Simulation summary

compound; case; theory; remark; calculated gap of the thin slab with its surface states (at the transition state) [eV]
α-cristobalite SiO₂(101) surface with 4.9 single silanols/nm²; "etch step (*O)SiF3 + HCOOH(g) → *OH + SiF3(OCHO)(g) (HCOOH breaking the last Si-O back bond; once the site has reacted with 2 HF), 1.63 nm² cell"; HSE06-D3(BJ)//r²SCAN+rVV10; "the saddle covers only a later part of the step; the saddle may be that of another motion"; 7.37